Task: estimate the HSE06 result for an O atom (bonded to 2 Si at 1.59 to 1.61 Å with an angle of 137°; 3.7 Å from the defect's centre; 3.1 Å into the amorphous SiO2 from the interface at the Si face (0001) of 4H-SiC) at a Si dangling bond (backed by three C) with added F (charge 0; at the interface at the Si face (0001) of 4H-SiC) in a stack of nitrided SiO2 on the polar faces of 4H-SiC (remark: one small model of the interface).
Answer: intrinsic-atomic-orbital (IAO) charge of O (ground state) -0.92 e

Q: What does HSE06 give for an O atom (bonded to 4 In at 2.08 to 2.31 Å; 2.1 Å from the defect's centre; 3.2 Å into the amorphous In2O3 from the interface) at an O vacancy (charge +2; 1.3 Å into the amorphous In2O3 from the interface) in a stack of amorphous HfO2 on amorphous In2O3 (remark: one small model of the interface; includes a wider rearrangement of the stack)?
A: The intrinsic-atomic-orbital (IAO) charge of O (ground state) is -0.82 e.

Task: estimate the HSE06 result for an O atom (bonded to 3 Al at 1.74 to 1.84 Å; 2.9 Å from the defect's centre; 1.6 Å into the amorphous Al2O3 from the interface) at an O vacancy with added 2 F (charge 0; 0.7 Å into the amorphous In3GaZn2O8 from the interface) in a stack of amorphous Al$_2$O$_3$/amorphous In$_3$GaZn$_2$O$_8$ heterostructure (remark: one small model of the interface).
Answer: intrinsic-atomic-orbital (IAO) charge of O (ground state) -0.92 e

Task: estimate the HSE06 result for an O atom (bonded to 1 B at 1.36 Å and 1 Si at 1.63 Å with an angle of 141°; bonded to the added B; 1.7 Å into the amorphous SiO2 from the interface) at a Si dangling bond (backed by two O and one Si) with B in place of the Si (charge 0; 1.0 Å into the amorphous SiO2 from the interface) in a stack of SiO$_2$ on (110)-oriented Si (remark: one small model of the interface).
Answer: intrinsic-atomic-orbital (IAO) charge of O (ground state) -0.67 e

Q: What does HSE06 give for an O atom (bonded to 3 Zr at 1.96 to 2.18 Å; 3.3 Å from the defect's centre; 1.6 Å into the amorphous ZrO2 from the interface) at an O vacancy (charge +2; 2.8 Å into the amorphous ZrO2 from the interface) in a stack of amorphous ZrO$_2$/amorphous SiO$_2$ heterostructure (remark: one small model of the interface; includes a wider rearrangement of the stack; atoms move off their sites)?
A: The intrinsic-atomic-orbital (IAO) charge of O (ground state) is -0.77 e.

Task: estimate the HSE06 result for an O atom (bonded to 2 Al at 1.73 to 1.75 Å with an angle of 98°; 1.6 Å from the defect's centre; 2.7 Å into the amorphous Al2O3 from the interface) at an O vacancy (charge +2; 1.2 Å into the amorphous Al2O3 from the interface) in a stack of amorphous Al$_2$O$_3$/amorphous InGa$_3$Zn$_2$O$_8$ heterostructure (remark: one small model of the interface; includes a wider rearrangement of the stack; atoms move off their sites).
Answer: intrinsic-atomic-orbital (IAO) charge of O (ground state) -0.95 e

Task: estimate the HSE06 result for an O atom (bonded to 1 Ga at 1.84 Å and 2 Hf at 2.07 to 2.25 Å; 2.6 Å from the defect's centre; 0.7 Å into the amorphous HfO2 from the interface) at an O vacancy (charge +2; 0.5 Å into the amorphous In3GaZn2O8 from the interface) in a stack of amorphous HfO$_2$/amorphous In$_3$GaZn$_2$O$_8$ heterostructure (remark: one small model of the interface; includes a wider rearrangement of the stack).
Answer: intrinsic-atomic-orbital (IAO) charge of O (ground state) -0.81 e

Task: estimate the HSE06 result for an O atom (bonded to 1 H at 0.98 Å and 2 Al at 1.86 to 1.93 Å; bonded to the added H; 2.3 Å into the amorphous Al2O3 from the interface) at an O vacancy with added 2 H (charge +2; 1.0 Å into the amorphous Al2O3 from the interface) in a stack of Al$_2$O$_3$ on (001)-oriented Si (remark: one small model of the interface; includes a wider rearrangement of the stack; the passivant doesn't stay bonded at the defect).
Answer: intrinsic-atomic-orbital (IAO) charge of O (ground state) -0.77 e

Task: estimate the HSE06 result for an O atom (bonded to 3 Hf at 2.00 to 2.14 Å; 2.7 Å from the defect's centre; 5.0 Å into the amorphous HfO2 from the interface) at interstitial H (charge +1; 5.7 Å into the amorphous HfO2 from the interface) in a stack of amorphous HfO$_2$/amorphous InGa$_3$Zn$_2$O$_8$ heterostructure (remark: one small model of the interface; includes a wider rearrangement of the stack).
Answer: intrinsic-atomic-orbital (IAO) charge of O (ground state) -0.74 e

Task: estimate the HSE06 result for an O atom (bonded to 1 Ga at 2.05 Å, 2 Zn at 2.05 to 2.13 Å and 1 In at 2.09 Å; 2.9 Å from the defect's centre; 6.2 Å into the amorphous InGaZnO4 from the interface) at an O vacancy with added F (charge +1; 3.5 Å into the amorphous InGaZnO4 from the interface) in a stack of a-SiO$_2$ on a-InGaZnO$_4$ (model 2) (remark: one small model of the interface).
Answer: intrinsic-atomic-orbital (IAO) charge of O (ground state) -1.03 e

Task: estimate the HSE06 result for an O atom (bonded to 2 Si at 1.62 Å with an angle of 147°; 3.4 Å from the defect's centre; 2.5 Å into the amorphous SiO2 from the Si0.75Ge0.25/SiO2 interface at the channel's upper face) at a Si dangling bond (backed by one Ge, one O and one Si) with added CH3 (charge 0; 0.2 Å into the amorphous SiO2 from the Si0.75Ge0.25/SiO2 interface at the channel's upper face) in a stack of HfO$_2$/SiO$_2$ on strained Si$_{0.75}$Ge$_{0.25}$(001) lattice-matched in plane to Si (remark: one small model of the interface; the alloy is an ordered stand-in).
Answer: intrinsic-atomic-orbital (IAO) charge of O (ground state) -0.92 e

Task: estimate the HSE06 result for an O atom (bonded to 4 Al at 1.86 to 1.95 Å; 5.0 Å from the defect's centre; 5.2 Å into the amorphous Al2O3 from the interface) at an O vacancy (charge +2; 1.9 Å into the amorphous Al2O3 from the interface) in a stack of non-crystalline Al$_2$O$_3$ on (001)-oriented In$_2$O$_3$ in the bixbyite structure (remark: one small model of the interface; includes a wider rearrangement of the stack).
Answer: intrinsic-atomic-orbital (IAO) charge of O (ground state) -0.87 e